Q: What does DD-RSH-CAM with spin-orbit coupling give for monoclinic Bi₂Sr₂O₂S₃ (space group C2/m)?
A: The theoretical excess of the least direct gap over the band gap by DD-RSH-CAM is 0.10 eV.

Task: estimate the r2SCAN+rVV10 result for post-perovskite MgGeO3 (space group Cmcm).
Answer: net magnetic moment 0.0 μB per atom

Q: What does r2SCAN+rVV10 give for the (100) surface plane of orthorhombic Ag₂SrGeS₄ (space group I222) (remark: perhaps lowered by a distortion)?
A: The surface energy is 0.5 J/m².

Q: What does r²SCAN give for orthorhombic FeVSi (space group Ima2) (spin-paired calculation)?
A: The density is 6.35 g/cm³, the cohesive energy is 4.99 eV/atom and the states at Fermi level is 1.134 per eV per atom.

Q: What does HSE give for orthorhombic LaO₃ (space group Cmcm)?
A: The formation energy is -2.1 eV per atom.

Q: What does r2SCAN+rVV10 give for tetragonal SnSc₄Te₃ (space group I4/mmm)?
A: The elongation of the equilibrium shape is 1.04, the flatness of the equilibrium shape is 1, the mean surface energy of the equilibrium shape is 0.64 J/m², the formation energy of a 5 nm particle is -1.050 eV per atom and the sphericity of the equilibrium shape is 0.83.

Task: estimate the r²SCAN result for SrMg2As2 (space group P-3m1).
Answer: formation energy -1.2 eV per atom

Task: estimate the r2SCAN+rVV10 result for the (010) surface plane of orthorhombic TaBiO₄ (space group Pbcn).
Answer: semilocal ionisation energy 5.99 eV and semilocal electron affinity 2.69 eV

Task: estimate the r²SCAN result for orthorhombic AlTa (space group Cmmm).
Answer: adsorption energy of O by r2SCAN -2.398 eV

Task: estimate the r2SCAN+rVV10 result for orthorhombic AuGeTe (space group Pca2₁).
Answer: shear modulus 27 GPa and Young's modulus 73 GPa

Q: What does r2SCAN+rVV10 give for NiHg7As8P8 (space group P1)?
A: The net magnetic moment is 0.0 μB per atom.

Task: estimate the r²SCAN result for KPbF5 (space group C2/c).
Answer: net magnetic moment 0.0 μB per atom